First-principles data

Formula & Space group & Case & Method & Remark & Result \\
\hline
cubic PdAl & P2_13 & +1.5% shear, axes [110] and [001] & SCAN & - & calculated bandgap energy 0.00 eV \\
monoclinic Cu4ZnAl & C2/m & ε_biax = +0.75% in the (100) plane & r2SCAN meta-GGA & doubtful: it relaxed to a cell whose proportions differ from the given one's by over 8% & density of states N(E) averaged over approximately E_F ± 0.2 eV 0.252 states/eV per atom; elastic strain energy 0.619 meV atom⁻¹; direction-averaged in-plane stress σ_ip (positive for tension) 1.178 GPa \\
orthorhombic MnCo2Pb3 & Cmmm & - & HSEsol & without LO-TO splitting & ω_max(Γ) 228 cm^-1 \\
trigonal La3As2S & P-3m1 & - & MACE-MPA-0 (machine-learned potential) & without LO-TO splitting & ω_max(Γ) 212 cm^-1 \\
SrCu2Se2 & P-3m1 & - & GW (G0W0 from HSE06) & - & calculated bandgap energy 1.55 eV \\
cubic CrPdFe4 & F-43m & - & HSEsol & - & calculated bandgap energy 0.00 eV \\
V2Co & I4/mcm & on the lattice of Ta2Co & HSE03 & - & calculated bandgap energy 0.00 eV \\
trigonal HfSnSe2Te2 & P3m1 & - & DFT-LDA & - & average volume per atom 26.8 Å^3/atom \\
triclinic K2SeSO8 & P1 & - & PBE0 & doubtful: it relaxed to a cell whose proportions differ from the given one's by over 8% & bulk modulus 18 GPa \\
tetragonal Sr2SH2 & I4/mmm & - & PET-MAD-S 1.6+D3(BJ) (machine-learned potential) & without LO-TO splitting & ω_max(Γ) 1025 cm^-1 \\
rhombohedral In2Ga3As4Sb & R3m & ε_biax = +1% in the (0001) plane & HSE06 hybrid DFT & - & calculated bandgap energy 0.00 eV \\
ScInZnSe3 & Cmcm & - & rev-vdW-DF2 & - & ΔE_f -1.01 eV atom⁻¹ \\